First-principles data

1. amorphous In-Zn oxide (In:Zn = 1:5), Zn atom (with a share of the trapped electrons; neighbours O at 1.99, 2.02 and 2.05 Å; nearest metal In at 2.74 Å; 3.77 Å from the defect) at interstitial H (charge -1; as a hydroxyl; nearest metals Zn at 2.4 Å, Zn at 2.5 Å, Zn at 2.7 Å, Zn at 2.8 Å and In at 2.8 Å): LAK ΔSCF on r2SCAN geometries (remark: not checked against measurements; a learned potential made the glass; it may ionize in a larger cell; metals trap two of the electrons, and in HSE06 such forms are almost never as stable as charge +1; includes a lasting rearrangement of the glass; without the cell's charged background, about 0.2 eV higher per unit of positive charge) Zn 2p XPS binding energy shift vs. the mean over Zn atoms in the defect-free film -0.10 eV
2. atomistic model 2 of the all-amorphous SiO2-on-InGaZnO4 stack, Zn atom (bonded to 4 O at 1.90 to 2.09 Å; 3.2 Å from the defect's centre; 1.8 Å into the amorphous InGaZnO4 from the interface) at an O vacancy with added F (charge +1; 4.0 Å into the amorphous InGaZnO4 from the interface) in a stack: HSE06 ΔSCF (remark: atoms' shifts narrowly missed their lab check; one small model of the interface; includes a wider rearrangement of the stack; atoms move off their sites) Zn 2p core-level shift with respect to the mean binding energy in the interior of a-InGaZnO4 without the defect 0.48 eV
3. amorphous In-Ga-Zn oxide (In:Ga:Zn = 2:1:3), Zn atom (neighbours O at 1.90, 1.98, 1.99 and 2.04 Å; nearest metal Zn at 2.82 Å; 2.39 Å from the defect) at an O vacancy (charge +2; the missing O was bonded to 2 In and 1 Zn; nearest metals Zn at 2.4 Å, Zn at 2.6 Å, In at 2.7 Å, In at 3.0 Å and In at 3.1 Å): LAK ΔSCF on r2SCAN geometries (remark: not checked against measurements; a learned potential made the glass; without the cell's charged background, about 0.2 eV higher per unit of positive charge) Zn 2p XPS binding energy shift vs. the mean over Zn atoms in the defect-free film 0.69 eV
4. a-InGaZnO (In:Ga:Zn = 1:3:6), Zn atom (neighbours O at 1.89, 2.00 and 2.02 Å; H at 1.65 Å; nearest metal Zn at 2.90 Å; 1.65 Å from the defect) at an O vacancy holding one H (charge +1; as H on metal; the missing O was bonded to 1 In, 1 Ga and 2 Zn; nearest metals Zn at 1.9 Å, Zn at 2.0 Å, Ga at 2.4 Å, In at 2.4 Å and Zn at 2.9 Å): LAK ΔSCF on r2SCAN geometries (remark: not checked against measurements; a learned potential made the glass; without the cell's charged background, about 0.2 eV higher per unit of positive charge) Zn 2p XPS binding energy shift vs. the mean over Zn atoms in the defect-free film 0.52 eV
5. amorphous Ga-Zn oxide (Ga:Zn = 2:1), Zn atom (neighbours O at 1.95, 1.97, 2.06 and 2.12 Å; nearest metal Ga at 2.84 Å; 3.94 Å from the defect) at an O vacancy (charge +2; the missing O was bonded to 3 Ga; nearest metals Ga at 2.5 Å, Ga at 3.3 Å, Zn at 3.3 Å, Zn at 3.4 Å and Ga at 3.5 Å): r2SCAN ΔSCF (remark: not checked against measurements; a learned potential made the glass; includes a lasting rearrangement of the glass; without the cell's charged background, about 0.2 eV higher per unit of positive charge) Zn 2p XPS binding energy shift vs. the mean over Zn atoms in the defect-free film 0.59 eV
6. amorphous Ga-Zn mixed oxide with a molar Ga-to-Zn ratio of 1:5, Zn atom (with a share of the trapped electrons; neighbours O at 2.01, 2.04 and 2.05 Å; nearest metal Ga at 2.46 Å; 1.75 Å from the defect) at an O vacancy holding one H (charge -1; as H on metal; the missing O was bonded to 1 Ga and 3 Zn; nearest metals Ga at 1.6 Å, Zn at 1.7 Å, Zn at 2.1 Å, Zn at 2.2 Å and Zn at 3.0 Å): LAK ΔSCF on r2SCAN geometries (remark: not checked against measurements; a learned potential made the glass; it may ionize in a larger cell; metals trap two of the electrons, and in HSE06 such forms are almost never as stable as charge +1; without the cell's charged background, about 0.2 eV higher per unit of positive charge) Zn 2p XPS binding energy shift vs. the mean over Zn atoms in the defect-free film -0.42 eV
7. amorphous In-Zn mixed oxide with a molar In-to-Zn ratio of 1:2, Zn atom (with a share of the trapped electrons; neighbours O at 2.03, 2.09 and 2.11 Å; nearest metal Zn at 2.42 Å; 4.84 Å from the defect) at an O vacancy holding one H (charge -1; as H on metal; the missing O was bonded to 3 In and 2 Zn; nearest metals In at 1.8 Å, Zn at 2.1 Å, In at 2.3 Å, In at 2.8 Å and Zn at 2.9 Å): r2SCAN ΔSCF (remark: not checked against measurements; a learned potential made the glass; it may ionize in a larger cell; metals trap two of the electrons, and in HSE06 such forms are almost never as stable as charge +1; without the cell's charged background, about 0.2 eV higher per unit of positive charge) Zn 2p XPS binding energy shift vs. the mean over Zn atoms in the defect-free film 0.08 eV
8. amorphous In-Ga-Zn oxide (In:Ga:Zn = 1:3:2), Zn atom (with a share of the trapped electrons; neighbours O at 1.94, 1.99 and 2.08 Å; nearest metal Zn at 2.43 Å; 4.3 Å from the defect) at an O vacancy holding one H (charge -1; as H on metal; the missing O was bonded to 2 Ga and 2 Zn; nearest metals Ga at 1.8 Å, Zn at 2.2 Å, Ga at 2.4 Å, Zn at 3.3 Å and Ga at 3.6 Å): HSE06 ΔSCF on r2SCAN geometries (remark: not checked against measurements; a learned potential made the glass; metals trap two of the electrons, and in HSE06 such forms are almost never as stable as charge +1; without the cell's charged background, about 0.2 eV higher per unit of positive charge) Zn 2p XPS binding energy shift vs. the mean over Zn atoms in the defect-free film -0.34 eV
9. amorphous Ga-Zn oxide (Ga:Zn = 1:2), Zn atom (neighbours O at 1.86, 1.93, 2.15 and 2.16 Å; nearest metal Zn at 2.81 Å; 3.08 Å from the defect) at interstitial H (charge +1; as a hydroxyl; nearest metals Zn at 2.4 Å, Ga at 2.4 Å, Zn at 2.5 Å, Zn at 2.7 Å and Ga at 2.9 Å): LAK ΔSCF on r2SCAN geometries (remark: not checked against measurements; a learned potential made the glass; without the cell's charged background, about 0.2 eV higher per unit of positive charge) Zn 2p XPS binding energy shift vs. the mean over Zn atoms in the defect-free film 0.29 eV
10. a-InGaZnO (In:Ga:Zn = 1:1:4), Zn atom (neighbours O at 1.92, 1.94, 2.01 and 2.05 Å; nearest metal Zn at 2.90 Å), quenched, defect-free, sample ID 5: HSE06 ΔSCF on r2SCAN geometries (remark: not checked against measurements; a learned potential made the glass) Zn 2p XPS binding energy shift vs. the mean over Zn atoms in the defect-free film -0.07 eV
11. amorphous In-Zn mixed oxide with a molar In-to-Zn ratio of 1:3, nearest metal to an H on metal at an O vacancy holding one H (charge -1; with two electrons trapped on metals): LAK ΔSCF on r2SCAN geometries (remark: not checked against measurements; a learned potential made the glass; without the cell's charged background, about 0.2 eV higher per unit of positive charge; most sites may ionize in a larger cell; some sites aren't minima in HSE06; some sites include a lasting rearrangement of the glass; most sites are probably less stable than at charge +1) mean Zn 2p core-level binding-energy shift over 23 Zn sites (relative to the Zn mean in the defect-free film) 0.03 eV, minimum Zn 2p core-level binding-energy shift over 23 Zn sites (relative to the Zn mean in the defect-free film) -0.40 eV, maximum ΔEB(Zn 2p) over 23 Zn-occupied sites, referenced to the mean for Zn in the defect-free film 0.58 eV
12. β-Ga2O3 (space group #12), pair made of a missing O atom and Zn substituting for Ga, charge +1, on the O site with 3 Ga at 1.84 to 1.94 Å and the Ga site with 4 O at 1.84 to 1.87 Å, atom: Zn with 3 O at 1.84 to 1.86 Å, part of the defect: r2SCAN ΔSCF (remark: such values missed their lab check, which had only other elements) Zn 2p XPS chemical shift vs. Zn on the Ga site (q = -1) 1.69 eV, Zn 2p initial-state CLS vs. Zn_Ga (q = -1) 2.16 eV, final-state contribution to the Zn 2p core-level shift relative to Zn on the Ga site in charge state -1 -0.47 eV
13. a-InGaZnO (In:Ga:Zn = 1:4:1), Zn atom (neighbours O at 1.94, 2.01 and 2.03 Å; H at 1.62 Å; nearest metal Ga at 2.92 Å; 1.57 Å from the defect) at an O vacancy holding one H (charge +1; as H on metal; the missing O was bonded to 2 Ga and 1 Zn; nearest metals Zn at 1.6 Å, Ga at 1.7 Å, Ga at 3.1 Å, Ga at 3.1 Å and Ga at 3.3 Å): LAK ΔSCF on r2SCAN geometries (remark: not checked against measurements; a learned potential made the glass; without the cell's charged background, about 0.2 eV higher per unit of positive charge) Zn 2p XPS binding energy shift vs. the mean over Zn atoms in the defect-free film 0.20 eV